At the LDA level, t-ZrO₂:Sc (P42/nmc) with 6.25% Sc on the cation sublattice and 1.56% charge-compensating V_O on the O sublattice (epitaxially strained to the (001) plane of the polar phase at -2% biaxial strain, in its own lowest-energy orientation, single Zr₃₀Sc₂O₆₃ SQS) (remark: not checked against measurements) shows a min(apc, bpc, cpc) of 4.915 Å, a middle pseudocubic lattice parameter of 5.057 Å and a longest cell edge in the pseudocubic setting of 5.097 Å.